Simulation summary

bare wurtzite ZnO(10-10), surface Zn atom (bonded to 3 O, and to Cl of the adsorbate; 0.1 Å below the adsorbate-free surface's top heavy atom) beside the adsorbed product of the step TiCl3* → TiCl2* + Cl* (earlier: TiCl4 dissociates at its bond to Cl), coverage 0.75 per nm² by r2SCAN ΔSCF on r2SCAN+rVV10 geometries (remark: its lab check passed, but had no case like this; its calibration, in a metal, may not carry over; the product may have lower forms) → core-level Zn 2p3/2 binding energy (from the vacuum level of the adsorbate-free surface, calibrated to one measured line) 1027.08 eV